First-principles data

r2SCAN run on K₂RuBr₆ [#14] (remark: the magnetic order is undecided) finished: net magnetization = 0.2 μ_B/atom
r2SCAN run on Li2PdH6 [Fm-3m] finished: computed band gap Eg = 2.5 eV
r2SCAN+U run on zirconium vanadate [#166] finished: volume per atom = 20 Å³ per atom
r2SCAN run on MoMn₂FeAs₂ [#115] finished: net magnetization = 0.0 μ_B/atom
r2SCAN+U run on CoMoF6 [R-3] finished: volume per atom = 13 Å³ per atom
r2SCAN run on petedunnite (CaZnSi₂O₆) finished: density ρ = 3.85 g/cm³, E_hull (compound itself excluded from the hull) = 10 meV per atom, cohesive energy per atom = 5.87 eV per atom
HSE06 run on Li₇Ag₅Se₆ [#5] finished: computed direct gap Eg^dir = 1.85 eV
PBEsol run on Na2VSiO5 [P4/nmm] (remark: the magnetic order is undecided) finished: net magnetization = 0.1 μ_B/atom